DFT results

We ran r2SCAN on NdBiSbO4I in I4/mmm (remark: doubtful: it includes the strain energy of another functional's geometry) and found that its ΔE_mix vs. P4/mmm NdBi2O4I and P4/mmm NdSb2O4I is -19.55 meV per atom.